Simulation summary

Formula; Space group; System; Theory; Remark; Mean phonon-defect scattering rate at 0.5 THz (force-constant perturbation only) [ns⁻¹]; Mean phonon-defect scattering rate at 1 THz (force-constant perturbation only) [ns⁻¹]; Mean phonon-defect scattering rate at 1.5 THz (force-constant perturbation only) [ns⁻¹]; Mean phonon-defect scattering rate at 2 THz (force-constant perturbation only) [ns⁻¹]; Mean phonon-defect scattering rate at 3 THz (force-constant perturbation only) [ns⁻¹]; Mean phonon-defect scattering rate at 4 THz (force-constant perturbation only) [ns⁻¹]
zinc-blende GeSi; F-43m, cubic; Al_{i}, ordered cell, defect charge +1, defect density 1e20 cm⁻³, scattering by free carriers not included; HSE06 (partly with r2SCAN force constants) + T-matrix and Boltzmann transport; "the same calculation in r2SCAN missed its lab check on dopants that give free carriers; from a small supercell, whose images affect the defect strongly; the real, disordered material conducts heat much less well"; 0.0053; 0.083; 0.48; 2.7; 39; 49